Calculated properties

Bis(cyclopentadienyl)ruthenium adsorbed on bare Mo(110) surface (1.12 nm² cell) was studied in r²SCAN+rVV10 (remark: crowded by its periodic images; the adsorbed molecule has a nearly broken bond), where its change in the cell's dipole moment on adsorption (positive if its positive end points outward) equals 0.65 e Å, its change in work function on adsorption equals -1.11 eV, its zero-point correction to the adsorption energy equals -0.24 eV and its harmonic entropy of adsorption (250 °C, 1 bar) equals -177 J/(mol K).
Hf-site Ru in monoclinic hafnium oxide [P2_1/c] (charge 0, spin 1, about C1 symmetry, nucleus: Ru with 6 O at 1.92 to 2.19 Å, part of the defect and with the most spin) was studied in DD-PBE0 on HSE06 geometries, where its net spin on the atom (in its Voronoi cell) equals 1.573 electrons.
O-site As in m-zirconia (charge -1, on the O site with 3 Zr at 2.05 to 2.16 Å, atom: O with 3 Zr at 2.09 to 2.20 Å and 1 O at 2.67 Å, 2.7 Å from the defect) was studied in r²SCAN ΔSCF (remark: such values missed their lab check), where its core-level O 1s binding-energy shift (relative to the same site in the perfect crystal) equals -0.65 eV, its core-level O 1s binding-energy shift (relative to the mean over O's sites in the perfect crystal) equals -0.88 eV, its initial-state part of the O 1s shift (relative to the same site in the perfect crystal) equals -0.43 eV and its final-state (screening) part of the O 1s shift (relative to the same site in the perfect crystal) equals -0.22 eV.
Within ωB97X-D3(BJ), gaseous B(vinyl) (name: vinylboron) is found to have a B-C distance (center to ligand) of 1.536 Å.
The reaction N-H* + MoOF4 → N-MoOF3* + HF on amorphous Si3N4 with 4.3×10¹⁴ cm⁻² NH2 and 4.3×10¹⁴ cm⁻² NH (1.16 nm² cell) was studied in rev-vdW-DF2//r²SCAN+rVV10 (remark: not checked against measurements; its edge-sharing tetrahedra may be unusually reactive; one patch of a glass that a learned potential made; the slab has a lower form), where its reaction energy (from the separated reactants to the adsorbed products) equals -0.85 eV, its reaction energy (from the separated reactants to the separated products) equals -0.32 eV, its reaction energy (from the separated reactants to the separated products, with the surface annealed) equals -0.50 eV and its desorption energy of the gaseous product equals 0.54 eV.
tantalum at a Σ7 (0001) twist boundary in hexagonal close-packed ruthenium (substituting for Ru, 0.75 solute atoms per nm²) was studied in r²SCAN, where its shortest Ta-Ru distance equals 2.60 Å, its Bader charge of the Ta solute equals 1.38 e and its expansion normal to the boundary, relative to the clean one equals 0.02 Å.
antipolar Pbca ZrO2 co-doped with 6.25% Gd and 3.12% Ge on the cation sublattice and charge-compensated by 1.56% vacancies on the O sublattice (stress-free, one quasi-random Zr29Gd2GeO63 cell) was studied in r²SCAN+rVV10, where its effective coordination number of Gd equals 6.8, its mean bond length of Gd equals 2.302 Å, its effective coordination number of Zr equals 6.6, its mean bond length of Zr equals 2.143 Å, its effective coordination number of Ge equals 5.7 and its mean bond length of Ge equals 1.921 Å.
A Zn atom (bonded to 5 O; 2.51 Å from the defect) at interstitial H (charge +1; as a hydroxyl; nearest metals Zn at 2.3 Å, Zn at 2.4 Å, Zn at 2.5 Å, Zn at 2.6 Å and Zn at 2.7 Å) in amorphous In-Zn oxide (In:Zn = 1:3) was studied in r²SCAN (remark: not checked against measurements; a learned potential made the glass; without the cell's charged background, about 0.2 eV higher per unit of positive charge; with the core hole its sign may differ), where its initial-state Zn 1s binding-energy shift (relative to its element's mean in the defect-free film) equals 0.10 eV and its initial-state Zn 1s binding-energy shift (relative to the same atom without the defect) equals 0.27 eV.
Within transition-state theory with Eckart tunneling on PBE0-D3(BJ)//ωB97X-D3(BJ), the gas-phase protolysis Mo(CH2CHCH2)Cp(CO)2 + HCl → MoCpCl(CO)2 + CH3CHCH2 (remark: the same calculation in ωB97M-V missed its lab check on rates) is found to have a log10 of the rate constant in cm³ molecule⁻¹ s⁻¹ (100 °C, high-pressure limit) of -26.3, a log10 of the rate constant in cm³ molecule⁻¹ s⁻¹ (200 °C, high-pressure limit) of -23.5, a log10 of the rate constant in cm³ molecule⁻¹ s⁻¹ (300 °C, high-pressure limit) of -21.7 and a log10 of the rate constant in cm³ molecule⁻¹ s⁻¹ (400 °C, high-pressure limit) of -20.4.
Within CCSD(T)//PBE0-D3(BJ), the gas-phase reaction SiF3Cl → SiF2Cl + F is found to have a bond dissociation enthalpy at 298 K of 675.1 kJ/mol.
Within r²SCAN, a suspended 1.21 nm diameter [100]-oriented nanowire of cubic rhodium [Fm-3m] (32 atoms per repeat, 300 K, current along the wire, by projection on atomic spheres) (remark: magnetic here, unlike the bulk, perhaps spuriously; functionals differ widely on its moments) is found to have a share of the ballistic conductance (on the undercoordinated atoms) of 66.0 %.
Within PBEsol ΔSCF on r²SCAN+rVV10 geometries, a C atom (bonded to 3 H and Si; one of 4 alike) of intact adsorbed SiMe4 on RuAl(110) (clean surface) (coverage 1.00 per nm²) (remark: not checked against measurements; the hole is probably overscreened in this small cell; a charge-transfer final state, so the main line may lie higher) is found to have a core-level C 1s binding-energy shift (relative to C bonded to 3 H and Si in gaseous SiMe4, after adding the adsorbate-free surface's work function) of -0.16 eV.
An In atom (neighbours O at 2.04, 2.11, 2.16 and 2.29 Å; nearest metal Zn at 2.83 Å; 2.13 Å from the defect) with the most spin in its sphere at an O vacancy (charge +1; the missing O was bonded to 4 In; nearest metals In at 1.9 Å, In at 2.1 Å, In at 2.5 Å, Zn at 2.9 Å and In at 2.9 Å) in amorphous In-Zn oxide (In:Zn = 1:2) was studied in HSE06 on r²SCAN geometries (remark: not checked against measurements; a learned potential made the glass; it may ionize in a larger cell; this method's Ga and In couplings were 30 to 70% too small in two measured radicals; the isotropic part lacks core polarization; this form is never the stable one in HSE06), where its isotropic ¹¹⁵In hyperfine coupling equals 2019 MHz, its principal ¹¹⁵In hyperfine value (smallest in size) equals 1956 MHz, its principal ¹¹⁵In hyperfine value (middle in size) equals 1961 MHz and its principal ¹¹⁵In hyperfine value (largest in size) equals 2140 MHz.
Within transition-state theory on r²SCAN+rVV10, the reaction [I]* + HfCl4 → Cl* + [I]HfCl3 at a full inhibitor layer of iodoethane (bound by EtI → C2H4* + I* + ½ H2; 2.7 per nm²) on bare W(110) (1.48 nm² cell, gas at 10 Pa) (remark: not checked against measurements; no saddle was found; the products lie above the transition state; with estimated vibrations) is found to have a log10 of the net rate per site in s⁻¹, ignoring competing reactions (150 °C) of -6.0, a log10 of the net rate per site in s⁻¹, ignoring competing reactions (250 °C) of -4.0 and a log10 of the net rate per site in s⁻¹, ignoring competing reactions (350 °C) of -2.6.
Within ωB97M-V//PBE0-D3(BJ), the gas-phase reaction Zn(SiCl3)Cl → ZnCl + SiCl3 is found to have a bond dissociation enthalpy at 298 K of 300.5 kJ/mol, a Gibbs energy of reaction at 298 K and 1 bar of 252 kJ/mol, a Gibbs energy of reaction at 500 K and 1 bar of 216 kJ/mol and a Gibbs energy of reaction at 700 K and 1 bar of 181 kJ/mol.
Within transition-state theory on ωB97M-V//r²SCAN+rVV10, the reaction [C2F3O2]* + MoO2Cl2 → Cl* + [C2F3O2]MoO2Cl* at a full inhibitor layer of CF3COOH (bound by CF3COOH + OH* → C2O2F3* + H2O; 3.6 per nm²), less one molecule per cell, on amorphous Al2O3 with 7.2 OH/nm² (1.11 nm² cell, gas at 10 Pa) (remark: not checked against measurements; one patch of a glass that a learned potential made; the slab has a lower form; with estimated vibrations) is found to have a log10 of the rate constant of the reaction from the adsorbed state in s⁻¹ (400 °C) of 1.6.